First-principles data

[mTASK] BiGaO3 (Cm): directionally averaged hole effective mass (harmonic mean) = 1.017 m_0
[MACE-MPA-0 (machine-learned potential)] Ta3TiVN5 (P3m1, #156) (remark: without LO-TO splitting): highest optical phonon frequency at Γ = 523 cm-1
[GGA-PBEsol] Nb2TiSiC4 (P3m1, #156), uniaxially strained by +2.4% along [11-20], zero transverse strain: D(E) averaged from about 0.2 eV below to about 0.2 eV above EF = 0.404 states/eV per atom, E_strain = 6.149 meV/atom, axial stress under uniaxial loading (tensile positive) = 6.272 GPa
[HSE06 hybrid DFT] Ir3Au (R-3m, #166): D(E) averaged from about 0.2 eV below to about 0.2 eV above EF = 0.696 states/eV per atom, ⟨vF⟩ = 6.614 10⁵ m/s
[PET-OMat-S (machine-learned potential)] LiNbRhIn (F-43m): arithmetic mean of the Voigt and Reuss shear moduli = 62.38 GPa, isotropic Young's modulus in the Voigt–Reuss–Hill (VRH) scheme = 161.8 GPa, second-order elastic constant C11 = 188.7 GPa, second-order elastic constant C12 = 105.1 GPa, second-order elastic constant C44 = 81.57 GPa, Voigt-Reuss-Hill Poisson ratio ν_VRH = 0.297
[DFT-LDA] BaMgAu2 (R-3m, #166): D(E) averaged from about 0.2 eV below to about 0.2 eV above EF = 0.473 states/eV per atom, ⟨vF⟩ = 6.043 10⁵ m/s
[r2SCAN meta-GGA] Hg3Zn4Se7 (I-4m2, #119): D_calc = 6.600 g/cm3, ⟨dNN⟩ = 2.509 Å, cell parameter a = 4.135 Å, unit-cell edge length c = 41.66 Å, average of the 4 shortest interatomic distances from the Se site = 2.551 Å
[GGA-PBEsol] V2NSb (P63/mmc, #194): formation enthalpy = -0.66 eV atom⁻¹
[DFT-LDA] Sn3PbO8 (Pm, #6): average electron effective mass = 0.15 m_0
[PET-MAD-S 1.6 (machine-learned potential)] Be3CdSe2Te2 (R3m, #160): arithmetic mean of the Voigt and Reuss shear moduli = 32.10 GPa, isotropic Young's modulus in the Voigt–Reuss–Hill (VRH) scheme = 80.80 GPa, second-order elastic constant C11 = 99.34 GPa, second-order elastic constant C12 = 32.08 GPa, second-order elastic constant C13 = 27.93 GPa, second-order elastic constant C33 = 129.8 GPa
[mBEEF] Nb4Ru2Mo3 (P-3m1): D(E) averaged from about 0.2 eV below to about 0.2 eV above EF = 0.601 states/eV per atom
[r2SCAN+rVV10] Ca2Rh3Co2B4 (Fmmm): D(E) averaged from about 0.4 eV below to about 0.4 eV above EF = 0.327 states/eV per atom